| Formula | Case | Functional | Remark | ¹⁷O quadrupole coupling C_Q (eQV_zz/h) [MHz] | Quadrupolar asymmetry parameter ηQ |
|---|---|---|---|---|---|
| a-In–Ga–Zn–O with cation ratio In:Ga:Zn = 1:1:2 | O atom (bonded to 2 In and 2 Zn; 2.88 Å from the defect) at an O vacancy holding one H (charge +1; as H on metal; the missing O was bonded to 1 Ga and 3 Zn; nearest metals Zn at 1.8 Å, Zn at 1.8 Å, Zn at 2.2 Å, Ga at 2.7 Å and Zn at 3.3 Å) | r²SCAN | such values missed their lab check; a learned potential made the glass | 1.62 | 0.30 |